formula & space group & case & theory & result \\
\hline
Ru3Na6O10 & #1 & - & r2SCAN & formation energy ΔEcp relative to the most competing phases 20 meV per atom \\
trigonal Cs3Sb2Br9 & - & - & r2SCAN & ΔEf -1.35 eV/atom \\
MnRe2B3 & #63 & - & PBE & maximum local moment m_max 1.95 μ_B; net magnetization 0.00 T; absolute value of the spin polarization at EF 0.0 %; ferromagnetic stabilization energy relative to the lowest competing magnetic order -46 meV per magnetic atom \\
La2HfO5 & C2/c & no spin & r2SCAN & calculated min. direct gap 3.84 eV \\